Calculated properties

- triclinic nickel(II) hexafluoroantimonate (space group P-1): mBJ maximum spin magnetic moment on a single atom 1.886 μ_B